vdW-DF-C09 predicts that Hf₂Ti₃MoSi₄ (#6) (remark: doubtful: it includes the strain energy of another functional's geometry) has a formation enthalpy of -0.8 eV/atom. r2SCAN+D3(BJ)-ATM+SOC gives a neutral mercury-on-tellurium antisite (Hg_Te) (site 3 of 6) in CdHg₅Te₆ (#156) (36-atom cell, from the pure elements) (remark: doubtful: it includes the strain energy of another functional's geometry) an E_form of 1.8 eV. HSE03 gives Fe substituting for Mn (site 1 of 2) in Mn4AuC2As (P-6m2) (1 in 16) an average DOS within approximately ±0.4 eV of the Fermi level of 0.376 states/eV per atom, a spin polarisation near the Fermi level of -15.22 %, a total magnetic moment per cell of 46.31 Bohr magnetons and a largest on-site spin moment of 3.171 Bohr magnetons. HISS gives the (100) surface of Au4GaSnSb2 (I4/mmm) (5.6 Å film) (remark: doubtful) an average DOS within approximately ±0.2 eV of the Fermi level of 0.465 states/eV per atom. LDA predicts that a 2D sheet of YI₃ (#148) (1 layer) has a calculated E_g^dir of 3.002 eV. r²SCAN gives neutral lithium in an interstitial position (Liᵢ) in Ga₂AlB₅N₈ (#6) (32-atom cell, from the pure elements) an E_form of 3.2 eV. GGA-PBEsol gives a chlorine substitutional on oxygen (Cl_O) (site 3 of 4) in Ba₂VO₄ (#14) (1 in 16) an average DOS within approximately ±0.4 eV of the Fermi level of 0.375 states/eV per atom, a spin polarisation near the Fermi level of 87.74 %, a total magnetic moment per cell of 5 Bohr magnetons and a largest on-site spin moment of 1.254 Bohr magnetons. LDA (VWN) predicts that a neutral ruthenium vacancy defect (Vac_Ru) in Ta₂NbRu (#225) (32-atom cell) has an average DOS within approximately ±0.4 eV of the Fermi level of 0.787 states/eV per atom. r2SCAN+rVV10+SOC predicts that the (001) surface of LaSe2 (P21/c) (8.4 Å film) (remark: doubtful: it includes the strain energy of another functional's geometry) has a surface energy per unit area of 0.9 J m⁻². SevenNet-l3i5 (machine-learned potential) gives a neutral Hg-on-Zn antisite in CdHgZn2S4 (P-42m) (32-atom cell, from the pure elements) an E_form of 1.4 eV. HSE gives Zr substituting for Hf in HfNi2Si2 (P4/nmm) (1 in 8) (remark: doubtful: it relaxed to a cell whose proportions differ from the given one's by over 8%) a substitutional energy of -0.4 eV. HSE predicts that a neutral zinc-on-germanium antisite (Zn_Ge) in Ag₂ZnGeTe₄ (#121) (32-atom cell, from the pure elements) (remark: doubtful: it includes the strain energy of another functional's geometry) has an E_form of 0.1 eV. GGA-PBEsol gives a nickel substitutional on cobalt (Ni_Co) in Fe₂CoPt₃ (#123) (25% Ni) an average DOS within approximately ±0.4 eV of the Fermi level of 0.944 states/eV per atom, a spin polarisation near the Fermi level of -38.73 %, a total magnetic moment per cell of 33.5 Bohr magnetons and a largest on-site spin moment of 2.917 Bohr magnetons. GGA-PBEsol gives a neutral Hf vacancy in Hf2CoAl3 (P63/mmc) (36-atom cell) an average outward displacement of the defect's nearest neighbors of 0.016 Å and a greatest distance moved by any host atom of 0.153 Å. GGA-PBEsol predicts that InTeS₂(112̄0) surface (#166) (5.7 Å film) has a surface energy per unit area of 0.4 J m⁻². MACE-MPA-0 (machine-learned potential) gives Ti3Ir2NiSi3 (P-62m) an elastic stiffness coefficient c44 of 82.64 GPa, a highest zone-center phonon frequency of the computed cell of 319.8 cm^-1, a Poisson's ratio (Voigt–Reuss–Hill average) of 0.317, a polycrystalline longitudinal sound velocity of 5.539 km s⁻¹, a transverse sound velocity v_t of the polycrystalline aggregate of 2.868 km s⁻¹ and a θ_D from the mean sound velocity of 396.7 K. evGW0@r2SCAN gives SrCaSi(110) surface (#216) (10.4 Å film) a calculated E_g^dir of 1.481 eV. r²SCAN predicts that In₃NAsSb (#8) has a V/N of 25 Å^3/atom. HSE gives ordered In₀.₈Ga₀.₂N (#44) a unit-cell parameter a of 3.447 Å, a unit cell dimension b of 17.32 Å, a unit-cell edge length c of 4.884 Å, a density of 6.824 g/cm³, an average distance from each atom to its closest neighbor of 2.073 Å and a shortest nearest-neighbor distance of 1.956 Å. HSE12s predicts that a neutral zirconium-on-yttrium antisite (Zr_Y) (6-fold site) in Y₃Zr₂N₄ (#164) (36-atom cell) has an average DOS within approximately ±0.4 eV of the Fermi level of 0.322 states/eV per atom. r²SCAN predicts that Ta substituting for Nb (site 2 of 2) in AlNbO4 (P2) (8.33% Ta) has a unit-cell parameter a of 5.924 Å, a unit cell dimension b of 5.330 Å, a unit-cell edge length c of 9.631 Å, a mean distance between the dopant and its 4 nearest neighbours of 1.845 Å and a volumetric strain based on volume per atom of -0.012 %. r2SCAN+rVV10 predicts that a platinum substitutional on lead (Pt_Pb) in rock-salt PbSe (3.7% Pt) has a unit-cell parameter a of 6.109 Å, a mean distance between the dopant and its 6 nearest neighbours of 2.709 Å and a volumetric strain based on volume per atom of -1.538 %. HSE03 predicts that Nb₃B₂ (#127) has an average DOS within approximately ±0.4 eV of the Fermi level of 0.265 states/eV per atom. GGA-PBEsol predicts that the (001) surface of TiGa2 (I41/amd) (6.0 Å film) has a vacuum work function of 4.2 eV. GGA-PBEsol predicts that an aluminum substitutional on silicon (Al_Si) in Ba₃Ga₃Si₂NbO₁₄ (#150) (1 in 4) has a total magnetic moment per cell of 1 Bohr magnetons and a largest on-site spin moment of 0.278 Bohr magnetons. GGA-PBEsol gives a neutral Ge vacancy (5-fold site) in Ca2Pt4CuGe3 (P-4m2) (30-atom cell) an average DOS within approximately ±0.4 eV of the Fermi level of 0.463 states/eV per atom. GGA-PBEsol predicts that Mg₂Cd₄Se₅Te (#1) has a calculated largest energy gap near the Fermi level of 0.802 eV and a calculated energy of the lowest unoccupied state relative to the highest occupied state of 0.802 eV. r²SCAN predicts that a neutral vanadium-on-zirconium antisite in a sheet of Zr₂VSe₆ (36-atom cell) has a vacuum work function of 6.0 eV. optB88-vdW predicts that a tin substitutional on bismuth (Sn_Bi) in LaPd₆Bi (#123) (1 in 4) has an average DOS within approximately ±0.4 eV of the Fermi level of 0.362 states/eV per atom. GGA-PBEsol gives Au₂InSn(100) surface (#59) (6.4 Å film) (remark: doubtful) an average DOS within approximately ±0.2 eV of the Fermi level of 0.509 states/eV per atom. r²SCAN predicts that an arsenic substitutional on silicon (As_Si) (4-fold site) in Ca₂Ir₄ZnSi₃ (#115) (1 in 9) has a unit-cell parameter a of 4.144 Å, a unit-cell edge length c of 9.924 Å, a mean distance between the dopant and its 4 nearest neighbours of 2.539 Å and a volumetric strain based on volume per atom of 0.547 %. SG4 gives Pt₃SeTe₅(101̄0) surface (#157) (12.1 Å film) a vacuum work function of 4.7 eV.